Simulation summary

According to PBEsol, Si: silicon with 1 Au, 2 C and 2 H added, and 2 Si removed, structure 3a953e has an energy from the start of -0.42 eV.